First-principles data

Ca<sub>2</sub>Pd<sub>5</sub>Si<sub>3</sub> (space group Ibam, #72) / r²SCAN / resistivity times mean free path along worst axis 36.8 ×10⁻¹⁶ Ω m²
SFWO (space group P2<sub>1</sub>/c, #14) / r2SCAN+U / sizes of spin moments (with spin-orbit coupling, Fe) 3.45 μB
CdPdF<sub>6</sub> (space group R-3, #148) / r2SCAN + spin-orbit coupling / valence spin splitting 0.00 meV / valence spin splitting coefficient α 0.00 eV Å / conduction spin splitting 0.00 meV / conduction spin splitting coefficient α 0.00 eV Å
Y<sub>2</sub>MgTe<sub>4</sub> (space group Fd-3m, #227) / r2SCAN+rVV10 / field gradient Vzz (Y) 1.22 ×10²¹ V/m² / field gradient's asymmetry (Y) 0.00 / field gradient Vzz (Mg) 0.00 ×10²¹ V/m² / field gradient Vzz (Te) 10.0 ×10²¹ V/m² / field gradient's asymmetry (Te) 0.00
Sr<sub>4</sub>LaMg<sub>5</sub> (space group P4/mmm, #123) / r²SCAN / states at the Fermi level per eV per atom of its element (Sr 4d) 0.98 / states at the Fermi level per eV per atom of its element (La 5d) 1.21 / states at the Fermi level per eV per atom of its element (La 4f) 0.14
RhGe4P4 (space group P1) / r²SCAN / field gradient Vzz (Rh) 2.23 ×10²¹ V/m² / field gradient's asymmetry (Rh) 0.86
Hf4NiCuP2 (space group Pm) / r²SCAN / mean interband ε2 from 800 to 2500 nm 29
CoNi<sub>3</sub>Ge<sub>4</sub> (space group Pm, #6) / r²SCAN / nearest neighbours (Co–Ge) 2.30 Å / nearest neighbours (Ni–Ge) 2.31 Å